BaAl₄(100) surface (I4/mmm), slab: large by DFT (r2SCAN) => adsorption energy of O by r2SCAN -2.183 eV
MoPt₃Si₄(118) surface (Pnma) by DFT-PBEsol => surface energy 2.00 J/m2